Q: What does PBEsol+DMFT give for ZrMoN (P4/nmm) (-1% uniaxial strain along [110])?
A: The calculated band-gap energy is 0.0 eV.

Q: What does HSE06 give for Sr2InBiO6 (C2/m)?
A: The calculated band-gap energy is 2.0 eV.

Measurements on In2O3 (Ia-3) find a band gap of 2.61 eV (indirect).
Q: What does BLYP give for In$_{2}$O$_{3}$ (P6$_{3}$/mmc)?
A: The calculated band-gap energy is 0.3 eV.

As measured, unstrained As2S3 (amorphous) has an optical gap of 2.39 eV (298 K, approximate).
Q: What does HSE12 give for As$_{2}$S$_{3}$ (C2/m) (lattice parameters set to As$_{2}$Se$_{3}$ values)?
A: The calculated band-gap energy is 1.3 eV.

Q: What does HSE06 give for Al$_{2}$Ga$_{2}$InSb$_{5}$ (Imm2)?
A: The calculated band-gap energy is 1.1 eV.

Task: estimate the LDA result for SnPbMg$_{2}$Se$_{4}$ (P2/m).
Answer: calculated band-gap energy 0.4 eV

Q: What does HSE06 give for PdTa$_{4}$ (Fmmm)?
A: The calculated band-gap energy is 0.0 eV.

Q: What does GGA-PBEsol give for GaAlCr$_{6}$N$_{2}$ (Fm$\bar{3}$m)?
A: The calculated band-gap energy is 0.0 eV.